Calculated properties

crystal; space group; theory; remark; mixing enthalpy with respect to Cmcm WO2F2 and Cmcm MoO2F2 [meV/atom]
Mo3WO8F8; Imm2; HSE06 hybrid DFT; doubtful: it includes the strain energy of another functional's geometry; 3.666